Computed values

With r²SCAN, we obtain for La1 Mn4 Sn2 [#129] a net moment of 0.56 μB/atom. Calculations on Mn1 Ni1 Ru1 Sb1 [#216] with r²SCAN yield a volume of 14.6 Å³/atom. With r2SCAN+U, we obtain for Bi1 Cs1 Fe2 O5 [#26] a density of 6.32 g/cm³ and an energy above competing phases of 46 meV/atom. With r²SCAN, we obtain for LiCr2F6 [Pc] a volume of 11.2 Å³/atom. Calculations on K1 Li1 O1 [#64] with r²SCAN yield a theoretical band gap of 3.25 eV. With r²SCAN, we obtain for gadolinium ditelluride (GdTe₂) [#57] an energy of formation of -1.35 eV/atom. With r²SCAN, we obtain for KNaF2 [I41/amd] an energy of formation of -2.89 eV/atom. Calculations on Be6 Sc5 Si6 [#162] with GGA-PBE yield a net moment of 0.00 μB/atom. With r²SCAN, we obtain for Al2 H3 O12 P3 [#1] an electronic permittivity by r2SCAN of 2.14. With r2SCAN+U, we obtain for Ag1 F3 Fe1 [#65] a largest atomic moment of 3.46 μB, a magnetisation of 0.00 T, a size of the spin polarisation at Fermi level of 0.0 % and a lead of parallel spins over the best other order of -41 meV per magnetic atom. Calculations on Au1 Cs2 Ge4 Rb1 [#31] with r2SCAN+rVV10 yield a shear modulus of 10 GPa and a Young's modulus of 26 GPa. With r2SCAN+U, we obtain for Ag1 Ni1 O8 S2 [#2] a volume of 12.1 Å³/atom.